Simulation summary

AlLu2O6Sc [P2_1/c, no. 14] by HSE06 -> total magnetic moment per atom 0.00 μB per atom
CaFeMoO24P6Sb2 [P1, no. 1] by r2SCAN+U -> ρ 3.63 g/cc, E_hull (compound itself excluded from the hull) 50 meV atom⁻¹
Hf15O32Os [P1, no. 1] by HSE06 -> calculated SOC-corrected band gap 2.89 eV
Ca3MoO6 [Ia-3, no. 206] by r2SCAN+U -> atomic volume 13.7 Å³ per atom
Ag24AuCa7F48 [Cmm2, no. 35] by r2SCAN -> electronic DOS g(EF) 0.127 per eV per atom
Co2O3 [C2/m, no. 12] by r2SCAN+U -> calculated energy gap 1.39 eV; vs expt.: Co2O3 (phase not stated): band gap = 1.8 eV (approximate value)
AlFe3SbTa2 [Pnma, no. 62] by r2SCAN -> atomic volume 14.6 Å³ per atom
Bi2Ca3Pd15 [P6_3/mmc, no. 194] by r2SCAN -> ρ 10.32 g/cc, E_hull (compound itself excluded from the hull) 34 meV atom⁻¹, cohesive energy per atom 4.03 eV/atom, electronic DOS g(EF) 0.47 per eV per atom